Computed values

Calculations on Ga on Si's site next to interstitial C in diamond cubic Si [Fd-3m] (net spin 1 μB at charge 0 and 0 μB at charge -1, in a metastable form at charge 0) with r2SCAN + one-dimensional multiphonon theory with HSE06 coupling (remark: other routes probably dominate; such values missed their lab check badly, and real capture can be far faster) yield a direct multiphonon capture cross-section at 300 K (electron capture at charge 0) of 1.3e-16 cm².